Computed values

Compound; Space group; System; Functional; Result
GaAlO3; #160; ε_biax = -1% in the (0001) plane; GGA-PBEsol; "unit-cell edge length a 3.056 angstrom; length of lattice vector c 35.47 angstrom; density 5.025 g/cc; mean nearest-neighbour distance 1.893 angstrom; d_min(O–first shell) 1.765 angstrom; d_max from O to its first coordination shell 2.072 angstrom"
HfSn3O8; #6; +1.6% [100] uniaxial strain; GGA-PBE; "unit-cell edge length a 6.017 angstrom; b lattice parameter 4.002 angstrom; length of lattice vector c 9.493 angstrom; density 4.814 g/cc; mean nearest-neighbour distance 1.996 angstrom; d_min(O–first shell) 1.927 angstrom"
Y2CoAsO7; #74; -; PBE+U; "unit-cell edge length a 6.979 angstrom; b lattice parameter 7.245 angstrom; length of lattice vector c 10.06 angstrom"
Sn3HfF10; Pmmm; -; GGA-PBE; "unit-cell edge length a 3.774 angstrom; b lattice parameter 6.880 angstrom; length of lattice vector c 7.559 angstrom; density 6.130 g/cc; mean nearest-neighbour distance 2.332 angstrom; d_min(Hf–first shell) 2.069 angstrom"
Ag3ClBr2; #164; -; GGA-PBE; "unit-cell edge length a 4.083 angstrom; length of lattice vector c 9.957 angstrom; density 5.994 g/cc; mean nearest-neighbour distance 2.870 angstrom"
Mo4SSe7; P3m1; -; PBE+D3(BJ); "unit-cell edge length a 3.259 angstrom; length of lattice vector c 25.26 angstrom; density 6.925 g/cc; mean nearest-neighbour distance 2.505 angstrom; d_min(Se–first shell) 2.522 angstrom; d_max from Se to its first coordination shell 2.531 angstrom"
In4TeSe2S; P3m1; -; PBE+D3(BJ); "unit-cell edge length a 4.072 angstrom; length of lattice vector c 33.26 angstrom; density 5.403 g/cc; mean nearest-neighbour distance 2.678 angstrom"
Ag2Ni3SbO8; R-3m; -; GGA-PBEsol; "unit-cell edge length a 5.976 angstrom; length of lattice vector c 15.35 angstrom; density 6.730 g/cc; mean nearest-neighbour distance 1.991 angstrom; d_min(Ni–first shell) 1.906 angstrom; d_max from Ni to its first coordination shell 2.019 angstrom"
MnBi2S4; -; two-dimensional crystal; GGA-PBEsol; "unit-cell edge length a 3.880 angstrom; mean nearest-neighbour distance 2.650 angstrom; distance between the outermost atomic planes 9.519 angstrom; d_min(S–first shell) 2.595 angstrom; d_max from S to its first coordination shell 2.691 angstrom"
ordered Sn0.5Ge0.5; #186; -; GGA-PBEsol; "unit-cell edge length a 4.311 angstrom; length of lattice vector c 7.092 angstrom; density 5.567 g/cc; mean nearest-neighbour distance 2.643 angstrom"
IrCo3Si8; #166; P = 7.5 GPa; GGA-PBE; "unit-cell edge length a 3.767 angstrom; length of lattice vector c 38.02 angstrom; density 6.329 g/cc; mean nearest-neighbour distance 2.283 angstrom; average distance from the Ir site to its 8 nearest neighbors 2.446 angstrom"
Sr2LaNiO5; #36; -; PBE+U; "unit-cell edge length a 7.762 angstrom; b lattice parameter 13.26 angstrom; length of lattice vector c 5.864 angstrom"
WMo5N6; #12; -; GGA-PBE; "unit-cell edge length a 14.87 angstrom; b lattice parameter 2.857 angstrom; length of lattice vector c 5.709 angstrom; density 10.23 g/cc; mean nearest-neighbour distance 2.174 angstrom; conventional-cell β 90.03 °"
Li7NbO6; #146; ε_biax = +1% in the (0001) plane; GGA-PBEsol; "unit-cell edge length a 5.576 angstrom; length of lattice vector c 14.43 angstrom; density 3.045 g/cc; mean nearest-neighbour distance 1.932 angstrom; d_min(Nb–first shell) 1.982 angstrom; d_max from Nb to its first coordination shell 2.035 angstrom"
Ge3SnS2Te2; #123; P = 1.5 GPa; r²SCAN; "unit-cell edge length a 4.114 angstrom; length of lattice vector c 11.51 angstrom; density 5.590 g/cc; mean nearest-neighbour distance 2.836 angstrom; d_min(Te–first shell) 2.829 angstrom; d_max from Te to its first coordination shell 2.927 angstrom"
Zr2NbRu3Si3; #38; -3% [010] uniaxial strain; GGA-PBEsol; "unit-cell edge length a 3.746 angstrom; b lattice parameter 10.88 angstrom; length of lattice vector c 6.642 angstrom; density 8.129 g/cc; mean nearest-neighbour distance 2.526 angstrom; d_min(Zr–first shell) 2.725 angstrom"